An In atom (bonded to 6 O; 3.74 Å from the defect) at an O vacancy holding two H (charge 0; as two H on metals; the missing O was bonded to 1 In, 1 Ga and 2 Zn; nearest metals In at 1.9 Å, Zn at 2.4 Å, Zn at 2.4 Å, Ga at 2.7 Å and Zn at 3.4 Å) in amorphous indium gallium zinc oxide with an atomic ratio of In:Ga:Zn = 1:1:2 was studied in r²SCAN (remark: not checked against measurements; a learned potential made the glass; includes a lasting rearrangement of the glass; with the core hole its sign may differ), where its initial-state In 1s binding-energy shift (relative to its element's mean in the defect-free film) equals 0.06 eV and its initial-state In 1s binding-energy shift (relative to the same atom without the defect) equals 0.03 eV.
the reaction SiF2N(CH3)2* → SiFN(CH3)2* + F* on Si-terminated C54-TiSi2(111) was studied in RPBE//rev-vdW-DF2 (remark: not checked against measurements), where its reaction energy (each species adsorbed separately) equals 0.69 eV.
Within r2SCAN+rVV10, methoxo(methyl)bis(methylcyclopentadienyl)hafnium adsorbed on a full inhibitor layer of (dimethylamino)trimethylsilane (bound by SiMe3(NMe2) + H* → SiC3H9* + C2H7N; 2.8 per nm²) on non-crystalline SiO<sub>2</sub> with 4.1 surface OH groups per square nanometer (1.45 nm² cell) (remark: not checked against measurements; one patch of a glass that a learned potential made; the slab has a lower form) is found to have a molecular adsorption energy (negative if bound) of -0.70 eV.
gaseous VCp (name: (cyclopentadienyl)vanadium) was studied in CCSD(T)//ωB97X-D3(BJ), where its vertical ionization energy equals 5.77 eV and its adiabatic ionization energy equals 5.69 eV.